We ran r2SCAN on NaBeVS3 in Cmcm and found that its electron mass (along b) is 1.2 m_e, its electron mass (along a) is 2.0 m_e and its electron mass (along c) is 33 m_e.
We ran r2SCAN on Ag₃Pt₂Sc₃ in P-62m, #189 and found that its nearest neighbours (Sc–Pt) is 2.73 Å and its nearest neighbours (Ag–Ag) is 2.83 Å.
We ran HSE06 on TcTl₂Cl₄F₂ in C2/m, #12 and found that its calculated least direct gap is 2.93 eV.
When K₄P₃ in Cmcm, #63 is calculated with r2SCAN+rVV10, the permittivity at 633 nm (ε1) is 2.8 and the permittivity at 633 nm (ε2) is 2.2.